{"compound": "La2Rh6As3", "space_group": "P-62m", "method": "DFT-r2SCAN", "first-neighbor distance r(Rh–As) [angstrom]": 2.44, "first-neighbor distance r(La–Rh) [angstrom]": 2.91}
{"compound": "Ba2AgGa", "space_group": "P21/m", "method": "DFT-r2SCAN", "first-neighbor distance r(Ag–Ga) [angstrom]": 2.69, "first-neighbor distance r(Ba–Ag) [angstrom]": 3.34}